Calculated properties

PBEsol ΔSCF on r2SCAN+rVV10 geometries gives a surface Al atom (bonded to 5 O; 0.7 Å below the adsorbate-free surface's top heavy atom) beside reacted SiF2 (split into Si (on O) and 2 × F (on Al)) on clean (0001)-oriented α-Al₂O₃ surface (coverage 0.73 per nm²) (remark: its lab check passed, but had no case like this; its calibration, in a metal, may not carry over; other products may be lower) an Al 2p3/2 core ionization energy (relative to the vacuum level of the surface with no adsorbate, calibrated using one experimental peak) of 78.58 eV.
r2SCAN-D4/SMD//B3LYP-D4 predicts that the aqueous oxidation of the Si-H bond of Si(OH)3-H by peracetic acid (3 further explicit waters, etchant at 1 mol/L, multistep oxidation) (remark: this method missed its lab check) has a ΔG of the reactant complex vs. separated reactants (25 °C) of 4.9 kJ/mol, a G_rel of the 1st intermediate (adduct, T = 25 °C, referenced to separated reactants) of 51.1 kJ/mol, a ΔG‡ of TS2 (2 H transfers) measured from the separated reactants at 25 °C of 50.0 kJ/mol, a Gibbs free energy of the second intermediate (adduct) relative to the separated reactants at 25 °C of 36.6 kJ/mol, a Gibbs energy of the third transition state relative to the separated reactants (H-O forms, Si-H breaks, O-O breaks and 2 H transfers, 25 °C) of 45.3 kJ/mol and a free energy of the product complex with respect to the isolated reactants at 25 °C of -438.6 kJ/mol.